H-covered Si(001)-2×1, neutral Te atom on Si's site, 2.36 nm² surface cell by HSE06-D3(BJ)//r²SCAN+rVV10 (remark: r2SCAN+rVV10 missed its lab check; includes a rearrangement of the surface) → segregation energy from the ninth atomic layer to the third atomic layer (under a dimer row) (negative if favourable) -0.41 eV
clean Si(001)-2×1 terminated by a monolayer of Sb, neutral In atom on Si's site, 2.36 nm² surface cell by HSE06-D3(BJ)//r²SCAN+rVV10 (remark: r2SCAN+rVV10 missed its lab check; includes a rearrangement of the surface) → segregation energy from the ninth atomic layer to the third atomic layer (under a dimer row) (negative if favourable) 0.06 eV
clean Si(001)-2×1, strained by −3.0% in its plane, neutral C atom on Si's site, 2.22 nm² supercell by HSE06-D3(BJ)//r²SCAN+rVV10 (remark: r2SCAN+rVV10 missed its lab check; includes a rearrangement of the surface) → segregation energy from the ninth atomic layer to the third atomic layer (under a dimer row) (negative if favourable) -0.63 eV
clean Si(001)-2×1 covered by a two-atomic-layer Ge overlayer, neutral Sn atom on Si's site, 2.36 nm² surface cell by r²SCAN+rVV10 (remark: this method missed its lab check; includes a rearrangement of the surface) → segregation energy from the ninth atomic layer to the third atomic layer (under a dimer row) (negative if favourable) -0.31 eV
clean Si(001)-2×1, with its top layer of Sb, neutral Sn atom on Si's site, 2.36 nm² cell by HSE06-D3(BJ)//r²SCAN+rVV10 (remark: r2SCAN+rVV10 missed its lab check; includes a rearrangement of the surface) → segregation energy from the ninth atomic layer to the third atomic layer (under a dimer row) (negative if favourable) 0.19 eV
clean Si(001)-2×1, with its top layer of P, neutral Sn atom on Si's site, 2.36 nm² supercell by HSE06-D3(BJ)//r²SCAN+rVV10 (remark: r2SCAN+rVV10 missed its lab check; includes a rearrangement of the surface) → segregation energy from the ninth atomic layer to the third atomic layer (under a dimer row) (negative if favourable) 0.45 eV
clean Si(001)-2×1 terminated by a monolayer of Sb, neutral Ge atom on Si's site, 2.36 nm² surface cell by rev-vdW-DF2//r²SCAN+rVV10 (remark: r2SCAN+rVV10 missed its lab check; includes a rearrangement of the surface) → segregation energy from the ninth atomic layer to the third atomic layer (under a dimer row) (negative if favourable) 0.05 eV